Simulation summary

Na2LiP (P6_3/mmc) was studied in r2SCAN meta-GGA, where its density of states effective mass for electrons equals 0.20 m₀, its effective conduction band density of states (300 K) equals 2.3e+18 cm^-3, its splitting between the lowest and second-lowest conduction bands equals 2.63 eV, its mh equals 1.2 m₀, its hole DOS effective mass equals 4.5 m₀ and its 300 K effective density of valence-band states NV equals 2.4e+20 cm^-3.

Within r²SCAN+U, TlMoF4 (C2/c) is found to have a Tl-site Vzz of -7.96 ×10²¹ V/m², an EFG asymmetry parameter η at the Tl site of 0.73, a Mo-site Vzz of -8.22 ×10²¹ V/m², an EFG asymmetry parameter η at the Mo site of 0.05, an absolute value of the nuclear quadrupole coupling constant of molybdenum of 4.37 MHz and a highest-frequency Mo NQR line of 1.31 MHz.

Sc4RuPd3 (P4/mmm) was studied in r2SCAN meta-GGA, where its elastic stiffness constant C11 equals 204 GPa, its elastic stiffness constant C12 equals 83.0 GPa, its elastic stiffness constant C13 equals 100 GPa, its elastic stiffness constant C33 equals 174 GPa, its elastic stiffness constant C44 equals 49.2 GPa and its elastic stiffness constant C66 equals 48.1 GPa.

monoclinic rubidium dihydrogen orthophosphate (P2_1/c) was studied in r²SCAN+SOC, where its spin splitting of the valence band equals 0.00 meV, its spin-splitting parameter α of the valence band equals 0.00 eV Å, its SOC-induced conduction-band spin splitting equals 0.00 meV and its conduction-band spin-splitting constant α equals 0.00 eV Å.

Within r2SCAN meta-GGA, BaMg4Ge2 (P4_2/mnm) is found to have a reflectivity (450 nm) of 54 %, a reflectivity (550 nm) of 58 %, a reflectivity (633 nm) of 54 % and a reflectivity (650 nm) of 55 %.

Within HSE06 hybrid DFT, SrCu3O4 (P4/mmm) is found to have a computed Eg (direct) of 2.99 eV.

Within r²SCAN+U, Cu3Ir4O12 (Im-3) is found to have a V/N of 10.7 Å^3/atom.

Within r²SCAN+U shifted to the HSE06 gap, Li3Ca2MoO6 (C2/m) is found to have a refractive index (589 nm, 27° from c) of 2.02, an index of refraction at 589 nm along a principal axis tilted 50° from b of 2.05 and an index of refraction at 589 nm along a principal axis tilted 46° from b of 2.09.

Within r²SCAN+U, MnGa2O4 (Fd-3m) is found to have an EFG asymmetry parameter η at the O site of 0.00, an absolute value of the nuclear quadrupole coupling constant of oxygen of 0.875 MHz and a highest-frequency O NQR line of 0.263 MHz.

Within r2SCAN meta-GGA, Ir2TaIn (P4/mmm) is found to have a formation enthalpy of -0.48 eV atom⁻¹.

Mg5Ni6Al (Immm) was studied in r2SCAN meta-GGA, where its 3d-projected electron count per Ni site in the occupied bands equals 9.1, its DOS-weighted average of E − EF over occupied Ni 3d states equals -1.89 eV, its 3p-projected electron count per Al site in the occupied bands equals 3.0 and its DOS-weighted average of E − EF over occupied Al 3p states equals -3.59 eV.

Within r2SCAN meta-GGA, Ra2PuN3 (Cmcm) is found to have a formation enthalpy of -0.89 eV atom⁻¹.

Within r2SCAN meta-GGA, KH3F4 (R-3c) is found to have an elastic stiffness constant C11 of 51.5 GPa, an elastic stiffness constant C12 of 24.0 GPa, an elastic stiffness constant C13 of 12.5 GPa, an elastic stiffness constant C33 of 21.3 GPa, an elastic stiffness constant C44 of 7.1 GPa and an elastic stiffness constant C14 of 0.5 GPa.

Within r2SCAN meta-GGA, SrCu3Ge (P4/nmm) is found to have an average QTAIM atomic volume of Sr of 18.1 Å³, an average QTAIM atomic volume of Cu of 17.1 Å³ and an average QTAIM atomic volume of Ge of 20.9 Å³.

Within r2SCAN meta-GGA, Ba2ZnSn7 (P-4m2) is found to have a density of states at the Fermi level of 0.39 per eV per atom.

Within r2SCAN meta-GGA, C28H26N4O4 (P-1) is found to have a r2SCAN gap without SOC of 2.55 eV.